Computed values

Task: estimate the LDA result for a neutral Ga vacancy (site 2 of 3) in Ga5AlN6 (space group C222) (24-atom cell) (remark: doubtful).
Answer: net spin moment of the cell 0.125 μB and largest spin moment on one atom 0.013 μB

Q: What does PBEsol give for the neutral point defect Mg_Ti in MgTi₂C (space group R-3m, #166) (28-atom simulation cell)?
A: The density of states within about 0.4 eV of the Fermi level is 0.576 states/eV per atom.